Calculated properties

Gd,Ge-codoped polar orthorhombic (Pca2_1) Hf$_{0.5}$Zr$_{0.5}$O$_{2}$ with Gd on 6.25% and Ge on 3.12% of the cation sites and compensating vacancies on 1.56% of the O sites, fully relaxed Zr$_{15}$Hf$_{14}$Gd$_{2}$GeO$_{63}$ supercell, one special quasi-random structure by PBEsol (remark: not checked against measurements) → Hill-averaged bulk modulus 191 GPa, isotropic aggregate shear modulus, (G$_{V}$ + G$_{R}$)/2 86 GPa
C (#227), Sn at a substitutional site neighboring a H interstitial defect, lowest formation energy configuration for each q by HSE06 (remark: the pair may not be bound) → thermodynamic transition level ε(0/-1) relative to the valence band maximum at a hydrostatic volumetric strain of -1.5% 3.805 eV, thermodynamic transition level ε(0/-1) relative to the valence band maximum at a hydrostatic volumetric strain of +1.5% 3.767 eV, (0/-1) transition level above the valence band maximum under -2% biaxial (001) in-plane strain, for the lowest-energy orientation 3.514 eV, (0/-1) transition level above the valence band maximum under +2% biaxial (001) in-plane strain, for the lowest-energy orientation 3.414 eV, ε(0/-1) − E$_{VBM}$ for the lowest-energy orientation under [110] uniaxial stress at -1% strain 3.685 eV, ε(0/-1) − E$_{VBM}$ for the lowest-energy orientation under [110] uniaxial stress at +1% strain 3.660 eV
amorphous In-Ga-Zn-O (In:Ga:Zn = 2:1:3), O atom (bonded to 2 In and 2 Zn at 1.94 to 2.28 Å), pristine, quenched model 4 by r2SCAN (remark: such values missed their lab check; a learned potential made the glass) → ¹⁷O quadrupolar coupling constant C_Q 2.30 MHz, quadrupole asymmetry parameter η 0.54
single Ni impurity atom in glassy SiOₓ with x = 1.75, in the +3 charge state, mean over the most stable site of each cell by r2SCAN (remark: the glass is a bond-switching model; charge or spin leaves the guest in some cells; an electronic state is unsure) → M$_{tot}$ 1 Bohr magnetons
cuprite Cu$_{2}$O, Cl at the O position neighboring Cl at the O position, lowest formation energy configuration for each q by DD-r2SCAN (remark: not checked against measurements) → Ω$_{rel}$ at q = 0 -6.9 Å^3, minimum dE_f/dε over defect orientations for biaxial tensile strain in the (001) plane, charge state 0 0 meV/%, max. slope of formation energy vs. (001) biaxial tensile strain across orientational variants of the defect, charge 0 30 meV/%, strain sensitivity of the defect formation energy under [110] uniaxial tensile stress, signed minimum over orientations (q = 0) -42 meV/%, strain derivative of the defect formation energy for uniaxial stress along [110] (tensile strain positive), charge state 0, maximum over defect orientations 59 meV/%
bare Rh(111), band of the in-plane vibration of H bonded to three Rh (the lower in wavenumber of 2 such; one mode per cell) at the reacting site before the step Cl* + H* → HCl (earlier: HCl dissociates at a bond to H), 1.0 nm² cell by r2SCAN+rVV10 (remark: not checked against measurements) → out-of-plane IR intensity per cell 0.0 km/mol
zinc-blende AlP (#216), Ba at the Al position by HSE06 (remark: not checked against measurements) → luminescence band width at room temperature for capture of a hole by the defect with charge -1 0.32 eV
reaction Ir(MeCp)(cod)* → Ir(cod)* + (MeCp)* on Ir(211) precovered with 7.7 O per nm², 1.82 nm² cell, cod: 1,5-cyclooctadiene by RPBE//rev-vdW-DF2 (remark: an adsorbed state may be short-lived) → activation energy (E$_{a}$) relative to the adsorbed reactant state 2.21 eV
LiF(100) surface, ligand transfer F* + SnCl2 → Cl* + SnFCl, which hands Cl to a top Li atom (originally bonded to 5 F), 1.18 nm^2 surface supercell by HSE06-D3(BJ)//r2SCAN+rVV10 (remark: not checked against measurements) → binding energy of the reactant on the surface before reaction (negative if bound) -1.22 eV, net reaction energy including product desorption, relative to the separated reactants, for the lowest-energy surface form found 0.44 eV
ZnS in the flat-layer P6_3/mmc-type hexagonal structure (planarity imposed), 16.7% of cation sites occupied by Mg, fully relaxed Zn$_{40}$Mg$_{8}$S$_{48}$ supercell, one special quasi-random structure by r2SCAN+rVV10 → V/N$_{cation}$ 39.40 Å^3, ratio of the c to the a lattice parameter 1.425
zinc-blende CdS (F-43m), Pb on Cd's site by r2SCAN with HSE06 band edges (remark: spin-orbit coupling matters here, and is left out) → (+2/+1) defect level above the top of the valence band 0.41 eV, (+2/+1) defect level below the bottom of the conduction band 1.70 eV, (+1/0) defect level above the top of the valence band 0.92 eV, (+1/0) defect level below the bottom of the conduction band 1.19 eV
hexagonal La$_{2}$O$_{3}$ (#164), Si at the La position neighboring an O interstitial, q = +2, S = 1/2, approximate Cs symmetry by HSE06 → total spin population on the La atoms 0.01 electrons, total spin population on the O atoms 0.99 electrons, total spin population on the Si atoms 0.00 electrons
bare Al(111), ordered monolayer of the thiol C12H26S (R-SH → RS* + ½ H2, R = dodecyl) by optB88-vdW on rev-vdW-DF2 geometries (remark: not checked against measurements; a thicker slab binds a little more weakly; a small difference, which magnifies errors) → reaction energy per additional molecule as coverage goes from 3.63 to 4.15 nm⁻² (negative if favourable) -2.7 eV, reaction energy per additional molecule as coverage goes from 4.15 to 4.84 nm⁻² (negative if favourable) -2.1 eV
β-Ga$_{2}$O$_{3}$(010), hydroxylated, terminal OH 5.8 nm⁻², bridging OH 5.8 nm⁻², reaction O-ZnMe* + H2O → O-Zn(OH)* + CH4 (co-reactant's ligand exchange; following O-H* + ZnMe2 → O-ZnMe* + CH4; the grafted Zn is bonded to one O and two OH of the surface), periodic surface cell, 1.37 nm² by transition-state theory on rev-vdW-DF2//r2SCAN+rVV10 (remark: r2SCAN+rVV10 missed its lab check on barriers) → log10 of the surface reaction rate constant in s⁻¹, starting from the adsorbed state, at 300 °C 3.6, log10 of the surface reaction rate constant in s⁻¹, starting from the adsorbed state, at 400 °C 4.9
monoclinic HfO2 (P21/c), vacancy of O next to interstitial H, on the O site with 4 Hf neighbours at a mean 2.20 Å, net spin 1 μB at charge 0 and 0 μB at charge -1, in a metastable form at charge 0 by HSE06 (remark: one charge is never the lowest (negative U); the host also self-traps holes; such energies were too low in their lab check) → E$_{em}$^vert (h⁺ capture, initial q = -1) 3.15 eV
Zn2SnO4 (P4122) with Sb on 6.25% of the Zn sites (1.5×10²¹ cm⁻³), periodic array of neutral dopants, site beside 4 O, at the undoped r2SCAN lattice, site symmetry 2, no spin-orbit coupling by TASK on r2SCAN geometries (remark: the same calculation in HSE06 missed its lab check) → Drude effective mass in the c direction of the dopant-free host with the same number of electrons in rigid bands 0.482 m₀, in-plane (⊥ c) electron optical mass for the rigid-band host at equal carrier concentration 0.489 m₀
the reaction AlH2Cl* → AlHCl* + H* on Al/Ru-terminated RuAl(110) by RPBE//rev-vdW-DF2 (remark: this method puts whole depositions too far uphill) → reaction energy with each species adsorbed separately 0.05 eV
zinc-blende GaAs (F-43m), interstitial Cl, charge +1, no free-carrier scattering by PBEsol (partly with r2SCAN force constants) + T-matrix and Boltzmann transport (remark: the same calculation in r2SCAN missed its lab check on dopants that give free carriers; the defect's scattering is probably a little low; from a small supercell, whose images affect the defect strongly; rough, as an atom is too loosely held to be harmonic) → κ$_{ph}$ (T = 300 K, n$_{def}$ = 1 × 10¹⁷ cm⁻³) 35.9 W m-1 K-1, κ$_{lat}$(300 K) at a defect concentration of 1×10¹⁸ cm⁻³ 35.3 W m-1 K-1, lattice thermal conductivity at room temperature for a defect concentration of 1 × 10¹⁹ cm⁻³ 31.2 W m-1 K-1, lattice thermal conductivity at room temperature for a defect concentration of 1 × 10²⁰ cm⁻³ 19.3 W m-1 K-1, κ$_{ph}$ (T = 300 K, n$_{def}$ = 1 × 10²¹ cm⁻³) 8.68 W m-1 K-1
bare (111) surface of cubic bixbyite Y$_{2}$O$_{3}$, reacted HCOOH (split into CHO2 (on Y) and H (on O)), adsorbate coverage of 0.52 per nm² by r2SCAN on r2SCAN+rVV10 geometries (remark: other products may be lower) → vacuum-level shift upon adsorption (vs. the adsorbate-free surface) -0.16 eV
H transfer from adsorbed SiHI$_{3}$ to the Mo/Si-terminated tetragonal MoSi$_{2}$(110) surface to give SiI$_{3}$* and H* by harmonic transition-state theory on optB88-vdW//rev-vdW-DF2 (remark: the same calculation in rev-vdW-DF2 missed its lab check on barriers; it probably has a faster way to split) → log10 of the forward rate constant in s⁻¹ at 200 °C 7.4, log10 of the forward rate constant in s⁻¹ at 300 °C 8.4, log10 of the forward rate constant in s⁻¹ at 400 °C 9.2, log10 of the reverse reaction rate per site in s⁻¹ at unit coverages and 300 °C 6.8, log₁₀ of the surface reaction probability per collision from the gas phase at 300 °C 0.0
4H-SiC, Mg at the Si position neighboring Mg at the Si position, lowest formation energy configuration for each q by r2SCAN (remark: the spin is unsure; not checked against measurements) → (0/−1) defect level above the top of the valence band 0.44 eV, pressure coefficient of the energy separation from the VBM up to the (0/-1) level 1 meV/GPa, pressure derivative of the (0/-1) level depth below the conduction-band minimum 1 meV/GPa
Y,V-codoped polar orthorhombic HfO$_{2}$ (Pca2₁) with 6.25% Y and 6.25% V on the cation sites, 0 GPa, one Hf$_{28}$Y$_{2}$V$_{2}$O$_{64}$ quasirandom supercell, spatially uniform +P to −P switching, cross-plane oxygen motion through Pbcm by LDA (remark: not checked against measurements) → polarisation switching barrier 127.3 meV per formula unit, total energy change on polarization reversal with the dopant configuration frozen 4.6 meV per formula unit, P$_{sp}$ (half the switching charge along c) 71.5 μC cm⁻²
alpha-Al$_{2}$O$_{3}$, C at the O position neighboring Zn at the Al position, charge -1, spin 1, about C1 symmetry, nucleus: Al with 5 O at 1.86 to 1.99 Å and 1 C at 1.94 Å, 1.94 Å from the atom with the most spin by HSE06 → quadrupole coupling constant C$_{Q}$(²⁷Al) -9.25 MHz, η 0.24, spin density integrated over the atom's Voronoi cell 0.053 electrons, s contribution to the site's PAW-sphere spin magnetisation 0.007 electrons, site-projected net spin of p character (PAW sphere) 0.016 electrons, atomic d spin population ρ$_{d}$ (PAW sphere) 0.013 electrons
bare GaN(10$\bar{1}$0) surface, surface Ga atom (bonded to 3 N, and to Cl of the adsorbate; 0.1 Å above the adsorbate-free surface's top heavy atom) beside reacted Cl2 (split into Cl (on N) and Cl (on Ga)), adsorbate coverage of 1.01 per nm² by PBEsol ΔSCF on r2SCAN+rVV10 geometries (remark: its lab check passed, but had no case like this; other products may be lower) → gallium 2p3/2 core-electron binding energy shift (ΔCEBE) from the same level in the substrate 0.69 eV